{"compound": "Co2PdNi2", "system": "(10-11) film, about 9 Å thick (on the ordered crystal's own axes), with Pt for the outermost Pd", "method": "AM05", "WF [eV]": 4.5}